Simulation summary

[LAK on r2SCAN geometries] amorphous In-Zn oxide (In:Zn = 5:1), In atom (neighbours O at 2.09, 2.11, 2.12, 2.15 and 2.17 Å; nearest metal In at 3.13 Å; 4.98 Å from the defect) at an O vacancy (charge +1; the missing O was bonded to 1 In and 2 Zn; nearest metals Zn at 1.8 Å, In at 2.0 Å, Zn at 2.3 Å, In at 3.1 Å and In at 3.6 Å) (remark: not checked against measurements; a learned potential made the glass; it may ionize in a larger cell; the isotropic part lacks core polarization; this form is never the stable one in HSE06): ¹¹⁵In isotropic hyperfine coupling constant = 63.7 MHz, smallest-magnitude eigenvalue of the In-115 hyperfine matrix = 60.9 MHz, intermediate-magnitude principal value of the ¹¹⁵In hyperfine tensor = 61.3 MHz, ¹¹⁵In hyperfine coupling tensor principal component (largest in magnitude) = 68.9 MHz
[transition-state theory on rev-vdW-DF2//r2SCAN+rVV10] clean tungsten (110) surface, reaction iPrOH → C3H7O* + H* (by C-H scission; iPrOH = isopropanol), 1.13 nm² slab cell, gas phase at 10 Pa (remark: this method missed its lab check on sticking probabilities; a lower path may exist; with estimated vibrations): log10 of the surface reaction rate constant relative to the adsorbed state, k in s⁻¹, T = 250 °C = 7.5
[RPBE ΔSCF on r2SCAN+rVV10 geometries] Ru(0001)-(2×2) with 0.25 ML of O in hcp sites, C atom (in C14H17Ru; bonded to H, 2 C and Ru; one of 7 alike) of the adsorbed product of the step Ru(EtCp)2 → C14H17Ru* + H* (Ru(EtCp)2 dissociates at a C-H bond of an ethyl's CH3), adsorbate coverage of 0.99 per nm² (remark: its lab check passed, but had no case like this; the product may have lower forms): C 1s binding energy (referenced to the Fermi level, calibrated to one measured line) = 284.37 eV
[HSE06 on r2SCAN geometries] reduced-density amorphous InGaZnO4 (ρ = 5.53 g cm⁻³), In atom (bonded to 5 O; 2.68 Å from the defect) at an O vacancy holding two H (charge +2; as one H on metal and a hydroxyl; the missing O was bonded to 1 In, 1 Ga and 1 Zn; nearest metals Zn at 1.9 Å, In at 2.1 Å, Ga at 2.7 Å, Zn at 3.4 Å and Zn at 3.4 Å) (remark: such values missed their lab check, which had only other elements; a learned potential made the glass): ¹¹⁵In NQCC (C_Q) = 406 MHz
[DFT-PBEsol] wurtzite Ga0.75Sc0.25N with B on 4.17% of the cation sites, stress-free, one quasi-random Ga34Sc12B2N48 cell, uniform polarization reversal through the layered hexagonal structure (remark: not checked against measurements): transition-state energy for polarization switching, relative to the initial polar state = 238.8 meV per formula unit, energy difference between the reversed and initial states at fixed dopant positions = -0.6 meV per formula unit
[RPBE//r2SCAN+rVV10] HfF4 surface with (100) orientation, reaction Hf(C2H5)* + 3 F* → Hf vacancy + HfF3(C2H5)(g) at a top Hf atom (originally bonded to 6 F), 1.52 nm² supercell (remark: not checked against measurements): etch product desorption energy = 0.46 eV
[transition-state theory on optB88-vdW//r2SCAN+rVV10] a-Al2O3 with a surface OH coverage of 7.2 per nm², reaction MoCl5 → MoCl4* + Cl* at a full inhibitor layer of dichlorodimethylsilane (bound by SiMe2Cl2 + H* → SiC2H6Cl* + HCl; 3.6 per nm²), less one molecule per cell,, 1.11 nm² slab cell, gas phase at 10 Pa (remark: not checked against measurements; in the adsorbed product the ligand only bridges to the surface; one patch of a glass that a learned potential made; the product can fall back, so it assumes a further step that takes 1 s; the slab has a lower form; with estimated vibrations): log10(net TOF / s⁻¹) at 250 °C, without competing reactions = -12.3, log10(net TOF / s⁻¹) at 400 °C, without competing reactions = -12.7, log10(net TOF / s⁻¹) at 550 °C, without competing reactions = -12.9
[RPBE on rescaled r2SCAN geometries] Pd2Si (P-62m, #189), unsupported (11-20) film with a thickness of 0.65 nm, made, asymmetric slab of 10 atomic layers, Pd-terminated top surface cut 0.44 Å above the next Pd plane, T = 300 K, transport along [0001] (remark: not checked against measurements): ballistic electrical conductance per unit width with a rigid -0.2 eV shift of the Fermi level = 4.97 G₀/nm, ballistic electrical conductance per unit width with a rigid -0.1 eV shift of the Fermi level = 5.47 G₀/nm, ballistic electrical conductance per unit width with a rigid +0.1 eV shift of the Fermi level = 3.81 G₀/nm, ballistic electrical conductance per unit width with a rigid +0.2 eV shift of the Fermi level = 3.53 G₀/nm
[DFT (r2SCAN)] AlN, defect pair of B at the Al position and the H interstitial, q = -1, point group Cs: B-H bond distance at the defect site = 1.215 Å, net μ_spin = 0 Bohr magnetons
[hybrid DFT (HSE06)] GaAs, defect pair of a Ga vacancy and the H interstitial, charge 0, spin 1, about Cs symmetry, nucleus: As with 3 Ga at 2.44 to 2.46 Å, with the most spin, mean of 2 alike (remark: the ground state is unsure): ⁷⁵As nuclear quadrupole coupling constant = 80.6 MHz, quadrupolar asymmetry parameter ηQ = 0.24, Voronoi atomic spin population ρ = 0.446 electrons, atomic s spin population ρs (PAW sphere) = 0.018 electrons, spin-up minus spin-down p occupation in the atom's PAW sphere = 0.230 electrons
[r2SCAN + T-matrix] 3C-SiC, Sn at the Si position, neutral charge state (remark: not checked against measurements): resonant frequency of phonon–defect scattering = 4.7 THz
[RPBE] interstitial O at the L1_2 Al3Sc Σ5 (310)[001] symmetric tilt grain boundary, 0.95 solute atoms/nm² (remark: not checked against measurements): segregation energy relative to the equivalent site in bulk Al3Sc (negative if bound), most stable site = -0.80 eV